gaseous ZrCpMe2⁺, singlet, cation of: (cyclopentadienyl)dimethylzirconium by ωB97X-D3(BJ) => shortest central atom–ligand distance d(Zr–C) 2.160 Å, maximum centre-to-ligand Zr–C distance 2.461 Å, angle C-Zr-C 103 deg, ∠C–Zr–Cp 110 deg
free-standing (011) slab of polar orthorhombic (Pca21) HfO2 with 3 cation layers, polar axis c, bare, faces named by its polarization as cut by r²SCAN on r²SCAN+rVV10 geometries (remark: not checked against measurements; the film left that phase as it relaxed, and what it became depends on the search) => surface excess energy per unit area relative to the parent crystal, averaged over both sides 1.574 J/m2, E_rel (reference: bulk monoclinic P21/c) 1278.2 meV per cation, vacuum level on the side the polarization points toward minus that on the opposite side -1.48 eV
h-BN-like Al0.75Sc0.25N with 16.7% Y substitution on the cation sublattice, layers constrained to be planar, clamped to the wurtzite phase's (0001) plane at +2% biaxial strain, one quasi-random Al28Sc12Y8N48 cell by r²SCAN+rVV10 (remark: the same calculation in HSE06 missed its lab check) => theoretical band gap Eg (counting any defect levels) 1.67 eV
a-InGaZnO (In:Ga:Zn = 2:1:2), Ga atom (bonded to 5 O; 3.35 Å from the defect) at an O vacancy (charge 0; the missing O was bonded to 1 In and 2 Ga; nearest metals Ga at 1.2 Å, In at 1.9 Å, Ga at 2.1 Å, Ga at 3.3 Å and Zn at 3.4 Å) by r²SCAN (remark: such values missed their lab check; a learned potential made the glass; it may ionize in a larger cell; the sign means little, as η is near 1) => NQCC C_Q for Ga-71 -14.8 MHz, electric-field-gradient (EFG) asymmetry η 0.96
clean (0001) surface of ruthenium, one impact of a neutral 5 eV F atom, incident along the normal, aimed at a point 0.1 Å from the highest Ru atom, on a line that passes 0.10 Å from Ru at the top and 1.48 Å from Ru 2.0 Å below the top, slab at 0 K, depths below the host's highest atom, negative above it by r²SCAN molecular dynamics (remark: the total energy wasn't well conserved; one trajectory, not a mean) => potential energy gain after 1.1 fs -2.01 eV, potential energy gain after 8.3 fs -3.43 eV, potential energy gain after 15 fs -3.11 eV, potential energy gain after 20.7 fs 3.74 eV, potential energy gain after 27.4 fs -3.73 eV, potential energy gain after 36.7 fs -1.21 eV
gas-phase ion-pair process e⁻ + SeBr(NH2) → SeBr⁺ + NH2⁻ + e⁻ by r²SCAN-D4//ωB97X-D3(BJ) (remark: not checked against measurements) => Eth (thermochemical, 0 K) 10.90 eV
gas-phase dissociation AlCl3(PH3)⁺ (in loosely held pieces) → AlCl2(PH3) + Cl⁺ by ωB97M-V//ωB97X-D3(BJ) (remark: not checked against measurements; DFT may falsely share the charge between the ion's pieces) => reaction energy for dissociation at 0 K 8.35 eV
the reaction Mo(cyclo[CCHCHCHCHCH])(C6H6)* → Mo(C6H6)* + cyclo[CCHCHCHCHCH]* on Si-terminated tetragonal MoSi2(112) by optB88-vdW//rev-vdW-DF2 (remark: this method puts whole depositions too far uphill) => reaction energy for separately adsorbed reactants and products -1.39 eV
Si0.5Ge0.5(100)-(2×1), with one H on each dimer atom, etch step (*Ge)2(*SiH)GeH + HF(g) → (*Ge)2GeHF + *SiH2 (HF breaking the Ge-Si dimer bond), 1.22 nm² cell by transition-state theory on ωB97M-V//r²SCAN+rVV10 (remark: r2SCAN+rVV10 missed its lab check on barriers; one random arrangement of the alloy) => log10 of the pseudo-first-order rate constant in s⁻¹ per free site, from the gas at 1 Torr and 25 °C -22.7, log10 of the pseudo-first-order rate constant in s⁻¹ per free site, from the gas at 1 Torr and 250 °C -11.4, log10 of the pseudo-first-order rate constant in s⁻¹ per free site, from the gas at 1 Torr and 600 °C -5.4, log10 of the surface reaction rate constant in s⁻¹ at 25 °C, from the adsorbed state -15.8
gaseous Rh(allyl)2, name: bis(allyl)rhodium by ωB97M-V//ωB97X-D3(BJ) (remark: spin-contaminated) => cation relaxation energy (E_relaxed − E_neutral geometry) -1.18 eV
pair of neutral H and S atoms in vacuum, lowest electronic state found, head-on collision, by centre-of-mass energy by scalar-relativistic CCSD(T) (remark: not checked against measurements) => r_min(E = 1 eV) 0.937 Å, r_min(E = 3 eV) 0.886 Å, r_min(E = 10 eV) 0.774 Å, r_min(E = 30 eV) 0.618 Å, r_min(E = 100 eV) 0.4106 Å, r_min(E = 300 eV) 0.2358 Å
amorphous Ga-Zn oxide (Ga:Zn = 1:1), O atom (bonded to 4 Zn; 3.26 Å from the defect) at an O vacancy (charge 0; the missing O was bonded to 2 Ga and 2 Zn; nearest metals Zn at 1.7 Å, Ga at 1.8 Å, Ga at 1.8 Å, Zn at 2.6 Å and Zn at 3.1 Å) by LAK on r²SCAN geometries (remark: such values missed their lab check; a learned potential made the glass) => ¹⁷O QCC (C_Q) 1.54 MHz